Simulation summary

crystal & system & functional & remark & activation energy E$_a$ (reference: reactants adsorbed separately) [eV] & reverse reaction barrier with respect to separately adsorbed products [eV] & ΔΔE_TS (covered − clean, each vs. gas phase) [eV] \\
\hline
the reaction HI* + Br* → HBr* + I* on Mo(110) precovered with 6.2 I per nm² & 1.12 nm² cell & RPBE//rev-vdW-DF2 & only an estimate, as no saddle converged & 1.59 & 1.67 & 3.16 \\